Calculated properties

crystal	space group	system	method	remark	result
GaP	-	Zn replacing Ga next to the H interstitial, charge -1, spin 1/2, about Cs symmetry, nucleus: P with 1 H at 1.51 Å, 3 Ga at 2.34 to 2.58 Å and 1 Zn at 2.42 Å, 2.58 Å from the atom with the most spin	DFT-HSE06	this charge is never the stable one	net spin on the atom (in its Voronoi cell) 0.098 electrons; net s spin on the atom (in its PAW sphere) 0.016 electrons; net p spin on the atom (in its PAW sphere) -0.017 electrons; net d spin on the atom (in its PAW sphere) 0.042 electrons
4H-SiC	P63mc	Mg on Si's site next to Ti on Si's site, 4H polytype, charge -1, spin 1/2, on the quasi-cubic site of Si and the quasi-cubic site of Si, about C1 symmetry, nucleus: C with 4 Si at 1.88 to 1.90 Å, 2.86 Å from the atom with the most spin	r2SCAN on HSE06 geometries	-	net spin on the atom (in its Voronoi cell) 0.064 electrons
monoclinic Ga2O3	-	Mg replacing Ga next to N replacing O, charge +3, spin 1/2, on the O site with 3 Ga at a mean 1.91 Å and the Ga site with 6 O at a mean 2.00 Å, about C1 symmetry, nucleus: Mg with 5 O at 1.93 to 2.17 Å, part of the defect, 2.62 Å from the atom with the most spin	r2SCAN on HSE06 geometries	-	net spin on the atom (in its Voronoi cell) 0.006 electrons
baddeleyite-type HfO2	-	Al replacing Hf next to Ta replacing Hf, charge +1, spin 1/2, about C1 symmetry, nucleus: Ta with 7 O at 1.95 to 2.24 Å, part of the defect, 4.04 Å from the atom with the most spin	r2SCAN on HSE06 geometries	a lower, rearranged state exists	net spin on the atom (in its Voronoi cell) -0.001 electrons